Computed values

According to PBEsol, MgAg2TiSe4 (I-4) has a bulk modulus K of 55 GPa.
According to PET-OMat-S (machine-learned potential), BMo2Sn (R3m, no. 160) has a bulk modulus K of 161 GPa.
At the HSE06 level, GeNScTi (P-3m1, no. 164) shows a bulk modulus K of 149 GPa.
According to r2SCAN, Y2AuCu (Fm-3m) has a bulk modulus K of 86 GPa.